{"compound": "α-cristobalite SiO2(101) with 4.9 single silanols per nm²", "system": "band of the O-H stretch of weakly hydrogen-bonded OH bonded to Si (the lower in wavenumber of 2 such; 2 modes per cell) at the reacting site before the step O-H* + SiMe3(NMe2) → O-SiMe3* + HNMe2, 1.6 nm² cell", "method": "r²SCAN+rVV10", "mean length of the stretching bonds [Å]": 0.968, "Cartesian force constant between the bond's two atoms (along the bond) [eV/Å²]": 47.1, "hydrogen-bond length from H to O [Å]": 2.30}
{"compound": "amorphous InGaZnO4 with 6.9 OH/nm²", "system": "band of the O-H stretch of OH bonded to Ga and In (one mode per cell) at the reacting site before the step O-H* + TiCl4 → O-TiCl3* + HCl, cell area 1.2 nm²", "method": "GGA-PBEsol", "remark": "one small patch, and a learned potential made the glass", "mean length of the stretching bonds [Å]": 0.975}
{"compound": "2×1-reconstructed (100) face of silicon with each row consisting of identically oriented OH–Si–Si–H dimers", "system": "band of the Si-H stretch of SiH bonded to three Si (2 modes per cell) at the reacting site after the step O-H* + O-MoO2Cl* → (O)2MoO2* + HCl (earlier: MoO2Cl2 binds at O-H and loses Cl as HCl), cell area 1.2 nm²", "method": "GGA-PBEsol", "remark": "the product may have lower forms", "mean length of the stretching bonds [Å]": 1.503}
{"compound": "amorphous HfO2 with 6.7 OH/nm²", "system": "band of the O-H stretch of OH bonded to two Hf (one mode per cell) at the reacting site before the step O-H* + SiMe3(NMe2) → O-SiMe3* + HNMe2, cell area 1.2 nm²", "method": "GGA-PBEsol", "remark": "one small patch, and a learned potential made the glass", "mean length of the stretching bonds [Å]": 0.969}
{"compound": "Ge(111):H with one H on every atop site", "system": "band of the symmetric Mo-O stretch of O bonded to Mo (one mode per cell) at the reacting site after the step Ge-H* + MoO2Cl2 → Ge-MoO2Cl* + HCl, cell area 1.2 nm²", "method": "GGA-PBEsol", "remark": "the product may have lower forms", "mean length of the stretching bonds [Å]": 1.691}
{"compound": "clean Ru(0001) surface", "system": "band of the antisymmetric C-H stretch of CH2 bonded to C and Zn (mixed with the antisymmetric C-H stretch of CH3 bonded to C; one mode per cell) at the reacting site after the step ZnEt2 → ZnEt* + Et*, cell area 1.0 nm²", "method": "rev-vdW-DF2", "remark": "the product may have lower forms", "mean length of the stretching bonds [Å]": 1.104}
{"compound": "θ_O = 0.5 ML on Mo(110), threefold hollow sites, (2×1)", "system": "band of the C-H stretch of CH3 bonded to N (the higher in wavenumber of 2 such; one mode per cell) at the reacting site after the step SiMe3(NMe2) → SiMe3* + NMe2*, cell area 1.1 nm²", "method": "r²SCAN+rVV10", "remark": "the product may have lower forms", "mean length of the stretching bonds [Å]": 1.098, "Cartesian force constant between the bond's two atoms (along the bond) [eV/Å²]": 28.6}